Calculated properties

CCSD(T)//ωB97X-D3(BJ) run on the gas-phase silylation Pt(CH3)2(CO)2 + Si2H6 → Pt(SiH3)(CH3)(CO)2 + SiH3CH3 (remark: not checked against measurements; a far lower saddle may exist; its basis overbinds saddles with such heavy atoms, so the barrier is probably too low) finished: enthalpy of the singlet transition state for step 2 of 2 relative to the separated reactants at 298 K = 89.0 kJ mol⁻¹
CCSD(T) with measured sublimation enthalpies and rev-vdW-DF2's formation energy of the solid run on reaction WO2Cl2(g) + 5/2 Si2H6(g) → WSi2(s) + SiCl2(g) + 2 SiO(g) + 15/2 H2(g) finished: reaction enthalpy at 298 K = 0.99 eV
HSE06 ΔSCF on r2SCAN geometries run on amorphous In-Ga-Zn oxide (In:Ga:Zn = 2:1:3), Ga atom (neighbours O at 1.82, 1.86 and 1.90 Å; H at 1.55 Å; nearest metal Zn at 3.04 Å; 1.55 Å from the defect) at an O vacancy with one H 2.2 Å away (charge -1; as H on metal; the missing O was bonded to 1 Ga and 2 Zn; the metals nearest to the vacant site are In at 1.6 Å, In at 1.8 Å, Ga at 2.5 Å, Zn at 2.6 Å and Zn at 3.2 Å) (remark: not checked against measurements; a learned potential made the glass; the structure isn't a minimum in HSE06; metals trap two of the electrons, and in HSE06 such forms are almost never as stable as charge +1; includes a lasting rearrangement of the glass; without the cell's charged background, about 0.2 eV higher per unit of positive charge) finished: ΔE_B(Ga 2p) with respect to the pristine-film Ga average = -0.26 eV
r2SCAN+rVV10 run on amorphous Ta2O5 with 4.7 OH/nm², reaction O-Zr(NMe2)3* + H2O → O-Zr(NMe2)2(OH)* + HNMe2 (co-reactant's ligand exchange; following O-H* + Zr(NMe2)4 → O-Zr(NMe2)3* + HNMe2; the grafted Zr is bonded to two O and one OH of the surface), surface cell area 1.27 nm² (remark: this method missed its lab check on barriers; a higher saddle may lie on the way; one patch of a glass that a learned potential made; the reference surface relaxed to a lower form; the starting fragment isn't quite the equation's) finished: E_a (relative to the adsorbed state) = 0.82 eV, ΔE_TS with reactants at infinite separation as reference = 0.03 eV
DD-PBE0 on HSE06 geometries run on α-quartz GeO2, Y-on-Ge substitution neighboring an Y-on-Ge substitution, charge -1, spin 1/2, about C1 symmetry, nucleus: O with 2 Ge at 1.73 to 1.80 Å, 2.53 Å from the atom with the most spin (remark: this charge is never the stable one) finished: Fermi contact hyperfine coupling a_iso of ¹⁷O = 3.31 MHz, electron–nuclear dipolar coupling constant T for ¹⁷O (A∥ = A_iso + 2T) = -7.90 MHz, ¹⁷O quadrupole coupling constant = -7.48 MHz, ∫(ρ↑ − ρ↓) dV over the atom's Voronoi cell = 0.038 electrons
LAK on r2SCAN geometries run on amorphous phase of In-Ga-Zn-O with 1:3:6 cation stoichiometry, Zn atom (neighbours O at 1.93, 1.98 and 2.00 Å; H at 1.62 Å; nearest metal Zn at 2.72 Å; 1.62 Å from the defect) at an O vacancy holding one H (charge -1; as H on metal; the missing O was bonded to 1 Ga and 3 Zn; nearest metals Zn at 1.9 Å, Zn at 2.0 Å, Ga at 2.1 Å, Zn at 2.7 Å and Ga at 2.8 Å) (remark: such values missed their lab check; a learned potential made the glass; metals trap two of the electrons, and in HSE06 such forms are almost never as stable as charge +1; the sign means little, as η is near 1) finished: nuclear quadrupole coupling constant C_Q of ⁶⁷Zn = -17.2 MHz, EFG tensor asymmetry = 0.94
HSE06 ΔSCF on r2SCAN+rVV10 geometries run on hydroxylated (001) surface of anatase TiO2 with 4.7 terminal OH groups per nm², C atom (bonded to 2 H and 2 C; one of 2 alike) of intact adsorbed BuPO3H2, adsorbate coverage of 0.78 per nm² (remark: not checked against measurements; the real surface's full reconstruction is left out) finished: core-level C 1s binding-energy shift (relative to C bonded to 2 H and 2 C in gaseous BuPO3H2, a mean over 2 such atoms) = -0.23 eV
ωB97M-V/SMD//B3LYP-D4 run on Ti-N scission by H3PO4 at an oxidized Ti nitride surface (aqueous, cluster model TiF3-NH2), microsolvated by 3 extra waters, 1 mol/L etchant, metal binds the entering ligand first (remark: this method missed its lab check; the metal has fewer neighbors than in many solids, so may react far more easily than its film; the metal may hold too few waters; ωB97M-V's barriers on metals are below measured ones) finished: effective activation Gibbs energy at 25 °C (maximum rise above the lowest preceding minimum, reactants included) = 50.6 kJ mol⁻¹, per-bond log10 TST rate (rate in s⁻¹) for 1 M etchant at T = 25 °C = 3.9
PBE0-D3(BJ)/SMD//B3LYP-D4 run on the aqueous reaction S(O)2(OH)(OOH) + SiH(OH)(SiH3)2 → H2SO4 + SiH(OH)(SiH3)(OSiH3), undissociated molecules at 1 mol/L in pure water, no explicit solvent (remark: checked against only a few measurements) finished: Gibbs free energy of reaction at 25 °C = -522.0 kJ mol⁻¹
DFT (r2SCAN) run on amorphous InGaZnO4 with a low mass density of 5.53 g cm⁻³, O atom (neighbours Ga at 1.82 Å (which has 4 O), In at 2.13 Å (3 O), In at 2.20 Å (6 O); 2.95 Å from the defect) at an O vacancy with one H 2.7 Å away (charge -1; as H on metal; the missing O was bonded to 2 In and 1 Zn; the metals nearest to the vacant site are Zn at 1.7 Å, In at 1.7 Å, In at 2.3 Å, Zn at 3.2 Å and In at 3.3 Å) (remark: such values missed their lab check; a learned potential made the glass; metals trap two of the electrons, and in HSE06 such forms are almost never as stable as charge +1) finished: oxygen-17 quadrupolar coupling C_Q = 5.60 MHz, EFG tensor asymmetry = 0.33
LAK on r2SCAN geometries run on a-GaZnO (Ga:Zn = 2:1), O atom (bonded to 2 Ga and 2 Zn; 3.74 Å from the defect) at an O vacancy holding one H (charge +1; as H on metal; the missing O was bonded to 2 Ga and 1 Zn; nearest metals Ga at 1.7 Å, Zn at 1.8 Å, Ga at 3.0 Å, Zn at 3.3 Å and Ga at 3.5 Å) (remark: such values missed their lab check; a learned potential made the glass) finished: oxygen-17 quadrupolar coupling C_Q = -2.44 MHz
RPBE//rev-vdW-DF2 run on Ru(chd)(CO)3 adsorbed on Ru(10-15) precovered with 5.9 O per nm², 1.69 nm² cell, chd: 1,3-cyclohexadiene (remark: the same calculation in rev-vdW-DF2 missed its lab check on clean surfaces; a ligand is bound by another atom than usual; the layer rearranges into a higher form than its reference, and a lower one may exist; an adsorbed state may be short-lived; the search may have missed a lower arrangement of the layer) finished: ΔE_ads (negative for stable adsorption) = 0.22 eV
r2SCAN+rVV10 run on AlN with dual cation substitution by Zn (16.7%) and Zr (16.7%) in the layered-hexagonal (h-BN-type) phase, layers held planar, -3% biaxial strain relative to the wurtzite phase's (0001) plane, one Al32Zn8Zr8N48 SQS cell finished: Q_Bader(Al), mean = 2.50 e, Q_Bader(Zn), mean = 1.05 e, Q_Bader(Zr), mean = 2.29 e, Q_Bader(N), mean = -2.23 e
r2SCAN on r2SCAN+rVV10 geometries run on amorphous SiO2 with 4.1 OH groups/nm², C atom (in a molecule with no bond to the surface; bonded to 3 H and N) of intact adsorbed HNEtMe, adsorbate coverage of 0.69 per nm² (remark: one small patch, and a learned potential made the glass; the surface is metastable, as it has a lower form; at best metastable, as a reacted form is lower) finished: ground-state Bader charge of C = 0.38 e, Bader charge on C in the core-hole state, including the charge of the hole = -0.79 e, ΔN_Bader of the adsorbate (core-hole state minus ground state, overestimates charge transfer) = 0.08
r2SCAN on HSE06 geometries run on AlN, N vacancy neighboring a B-on-Al substitution, charge +2, spin 1/2, about Cs symmetry, nucleus: N with 4 Al at 1.83 to 1.93 Å, 3.12 Å from the atom with the most spin, mean of 2 alike (remark: in a test radical the isotropic part was over 25% off the all-electron value) finished: isotropic hyperfine parameter A_iso of ¹⁴N = 5.82 MHz, ¹⁴N anisotropic hyperfine constant b (A∥ = a + 2b) = 1.55 MHz
hybrid DFT (HSE06) run on diamond-cubic Ge [Fd-3m], Cu on Ge's site, at the measured lattice, charge -2, spin 1/2, about Cs symmetry, nucleus: Ge with 4 Ge at 2.45 Å, 4.09 Å from the atom with the most spin, mean of 3 alike (remark: probably depends on the cell's size; sensitive to the k-mesh; the isotropic part lacks core polarization) finished: a_iso(⁷³Ge) = -4.59 MHz, ⁷³Ge axial hyperfine parameter b (defined by A∥ = a + 2b) = -1.20 MHz